DFT results

MgPd4O8 (R-3m) by PBEsol (remark: doubtful: the cells may differ in a second way, such as a distortion that only some of them made, so their differences needn't come from the stated change) → DOS within ~0.4 eV of E_F 0.619 states/eV per atom
SrMgCoGa2 (P4/mmm), spins alternating (100) planes by r2SCAN (remark: doubtful: the average over energy may be far from the value at the Fermi level itself, and can even change the other way) → DOS within ~0.4 eV of E_F 0.530 states/eV per atom